{"formula": "Ti7V3Si6", "sg": "P-62m", "case": "Nb substituting for V, 1 in 6", "xc": "DFT (PBEsol)", "N(E) within ~0.4 eV of E_F [states/eV per atom]": 0.861, "spin polarisation near the Fermi level [%]": 2.76, "largest atomic spin magnetic moment [μ_B]": 0.371}
{"formula": "zincblende boron arsenide", "case": "(110) face, 11.8 Å film", "xc": "HSE06@PBE", "calculated band gap [eV]": 0.9, "measured": "BAs (cubic, F-43m): band gap = 2.1 eV (single crystal, (110) face, approximate, interior of cleaved surface, p-type, possible tip-induced band bending, scanning tunnelling spectroscopy)"}
{"formula": "YScSi", "sg": "I4/mmm", "case": "(100) face, 8.3 Å film", "xc": "r2SCAN meta-GGA", "electron work function [eV]": 3.3}
{"formula": "Sc₂CoSi₂", "sg": "P4/mbm", "xc": "DFT (PBEsol)", "N(E) within ~0.2 eV of E_F [states/eV per atom]": 0.733}